Calculated properties

HSE06 predicts that sodium at an interstitial site in ZnTe (space group F4̄3m, No. 216) has a nearest-neighbor Na-Zn distance (charge state +1) of 2.80 Å.